PET-OMat-S (machine-learned potential) predicts that HfNi2Si2 (I4/mmm) has a formation energy per atom of -0.8 eV per atom.
BEEF-vdW predicts that MgZr3Au2NiAl2 (Amm2) has a formation energy per atom of -0.5 eV per atom.
DFT (LDA) predicts that In2Ga3As4Sb (R3m, rhombohedral) (remark: doubtful: it includes the strain energy of another functional's geometry) has a formation energy per atom of -0.2 eV per atom.
DFT (r2SCAN) gives Ti3AgN (P63/mmc) a formation energy per atom of -0.8 eV per atom.
PET-OMAD-S (machine-learned potential) predicts that HfZr3C4 (Pm-3m, cubic) has a formation energy per atom of -1.0 eV per atom.
DFT (LDA) predicts that Bi4O4TeSe (Cmmm, orthorhombic) has a formation energy per atom of -1.1 eV per atom.
hybrid DFT (HSE06) gives LaAgBi2 (P4/nmm, tetragonal) a formation energy per atom of -0.7 eV per atom.
DFT-PBEsol gives YCu3Zn2 (Cmmm, orthorhombic) a formation energy per atom of -0.3 eV per atom.